crystal	symmetry	method	result
LaZn3Sb3	P63/mmc	DFT (r2SCAN)	non-SOC r2SCAN band gap 0.14 eV
Fe<sub>2</sub>I<sub>8</sub>LiTl	C2/m, no. 12	r²SCAN+U+rVV10	volume 39.5 A^3/atom
CsMo<sub>3</sub>Te<sub>3</sub>	P6<sub>3</sub>/m, no. 176	hybrid DFT (HSE06)	calculated band-gap energy 0.00 eV
CsAg2AuS2	C2/m	r²SCAN+rVV10	E<sub>form</sub> -0.51 eV/atom